Simulation summary

r2SCAN+rVV10 predicts that CrSBr (Pmmn, No. 59) has an elastic modulus c44 of 16.2 GPa, an elastic modulus c55 of 17.7 GPa and an elastic modulus c66 of 35.6 GPa.